{"formula": "Zr2Fe3Co intermetallic", "sg": "P6_3/mmc", "xc": "r²SCAN", "reflectance (450 nm) [%]": 54, "reflectance (550 nm) [%]": 60, "reflectance (633 nm) [%]": 60, "reflectance (650 nm) [%]": 61}
{"formula": "La3Mg2Zn intermetallic", "sg": "Cmmm", "xc": "r²SCAN", "reflectance (450 nm) [%]": 59, "reflectance (550 nm) [%]": 60, "reflectance (633 nm) [%]": 61, "reflectance (650 nm) [%]": 61}
{"formula": "VMoB2", "sg": "Pmc21", "xc": "r²SCAN", "reflectance (450 nm) [%]": 47, "reflectance (550 nm) [%]": 51, "reflectance (633 nm) [%]": 55, "reflectance (650 nm) [%]": 57}
{"formula": "TaRu4Ga3", "sg": "I4/mmm", "xc": "r²SCAN", "reflectance (450 nm) [%]": 49, "reflectance (550 nm) [%]": 43, "reflectance (633 nm) [%]": 45, "reflectance (650 nm) [%]": 45}
{"formula": "Ca2PdGa5 intermetallic", "sg": "Cmcm", "xc": "r²SCAN", "reflectance (450 nm) [%]": 60, "reflectance (550 nm) [%]": 62, "reflectance (633 nm) [%]": 62, "reflectance (650 nm) [%]": 63}
{"formula": "AgAuGa intermetallic", "sg": "P-6m2", "xc": "r²SCAN", "reflectance (450 nm) [%]": 71, "reflectance (550 nm) [%]": 73, "reflectance (633 nm) [%]": 73, "reflectance (650 nm) [%]": 73}
{"formula": "LaRh3P", "sg": "I4mm", "xc": "r²SCAN", "reflectance (450 nm) [%]": 55, "reflectance (550 nm) [%]": 53, "reflectance (633 nm) [%]": 55, "reflectance (650 nm) [%]": 56}
{"formula": "MgPt2In intermetallic", "sg": "Pmm2", "xc": "r²SCAN", "reflectance (450 nm) [%]": 53, "reflectance (550 nm) [%]": 61, "reflectance (633 nm) [%]": 61, "reflectance (650 nm) [%]": 61}
{"formula": "FeNi2Rh intermetallic", "sg": "I-4m2", "xc": "r²SCAN", "reflectance (450 nm) [%]": 66, "reflectance (550 nm) [%]": 66, "reflectance (633 nm) [%]": 65, "reflectance (650 nm) [%]": 65}
{"formula": "Sc5CBi2Sb", "sg": "P4/mmm", "xc": "r²SCAN", "reflectance (450 nm) [%]": 41, "reflectance (550 nm) [%]": 40, "reflectance (633 nm) [%]": 40, "reflectance (650 nm) [%]": 40}
{"formula": "ordered W0.5Mo0.5Cr2", "sg": "F-43m", "xc": "r²SCAN", "reflectance (450 nm) [%]": 61, "reflectance (550 nm) [%]": 62, "reflectance (633 nm) [%]": 62, "reflectance (650 nm) [%]": 61}
{"formula": "Y5ZnSe4", "sg": "I4/m", "xc": "r²SCAN", "reflectance (450 nm) [%]": 31, "reflectance (550 nm) [%]": 36, "reflectance (633 nm) [%]": 42, "reflectance (650 nm) [%]": 44}
{"formula": "Y2Al2Ge", "sg": "Cmcm", "xc": "r²SCAN", "reflectance (450 nm) [%]": 46, "reflectance (550 nm) [%]": 47, "reflectance (633 nm) [%]": 45, "reflectance (650 nm) [%]": 44}
{"formula": "HfIrAl intermetallic", "sg": "Cmcm", "xc": "r²SCAN", "reflectance (450 nm) [%]": 41, "reflectance (550 nm) [%]": 44, "reflectance (633 nm) [%]": 47, "reflectance (650 nm) [%]": 47}
{"formula": "lanthanum iron oxide La2Fe2O7", "sg": "Fd-3m", "xc": "r2SCAN+U", "reflectance (450 nm) [%]": 29, "reflectance (550 nm) [%]": 19, "reflectance (633 nm) [%]": 15, "reflectance (650 nm) [%]": 14}
{"formula": "lanthanum hafnium nickel silicide LaHfNi2Si2", "sg": "P-3m1", "xc": "r²SCAN", "reflectance (450 nm) [%]": 44, "reflectance (550 nm) [%]": 42, "reflectance (633 nm) [%]": 45, "reflectance (650 nm) [%]": 45}
{"formula": "lanthanum palladium platinum germanide LaPdPtGe2", "sg": "P4/nmm", "xc": "r²SCAN", "reflectance (450 nm) [%]": 42, "reflectance (550 nm) [%]": 43, "reflectance (633 nm) [%]": 52, "reflectance (650 nm) [%]": 53}
{"formula": "HoCuPb intermetallic", "sg": "P6_3/mmc", "xc": "r²SCAN", "reflectance (450 nm) [%]": 41, "reflectance (550 nm) [%]": 47, "reflectance (633 nm) [%]": 60, "reflectance (650 nm) [%]": 62}
{"formula": "tantalum ruthenium zinc boride Ta2Ru5ZnB2", "sg": "P4/mbm", "xc": "r²SCAN", "reflectance (450 nm) [%]": 53, "reflectance (550 nm) [%]": 52, "reflectance (633 nm) [%]": 52, "reflectance (650 nm) [%]": 52}
{"formula": "MgPd2Au6 intermetallic", "sg": "P4_2/mnm", "xc": "r²SCAN", "reflectance (450 nm) [%]": 49, "reflectance (550 nm) [%]": 57, "reflectance (633 nm) [%]": 62, "reflectance (650 nm) [%]": 63}
{"formula": "WRu2P", "sg": "P4/mmm", "xc": "r²SCAN", "reflectance (450 nm) [%]": 57, "reflectance (550 nm) [%]": 64, "reflectance (633 nm) [%]": 59, "reflectance (650 nm) [%]": 58}
{"formula": "LaNi2Zn4 intermetallic", "sg": "P4_2/mnm", "xc": "r²SCAN", "reflectance (450 nm) [%]": 55, "reflectance (550 nm) [%]": 58, "reflectance (633 nm) [%]": 60, "reflectance (650 nm) [%]": 60}
{"formula": "La4AgAl intermetallic", "sg": "P2_1/m", "xc": "r²SCAN", "reflectance (450 nm) [%]": 58, "reflectance (550 nm) [%]": 64, "reflectance (633 nm) [%]": 66, "reflectance (650 nm) [%]": 65}
{"formula": "magnesium metal (Mg)", "sg": "I4/mmm", "xc": "r²SCAN", "reflectance (450 nm) [%]": 92, "reflectance (550 nm) [%]": 91, "reflectance (633 nm) [%]": 92, "reflectance (650 nm) [%]": 92}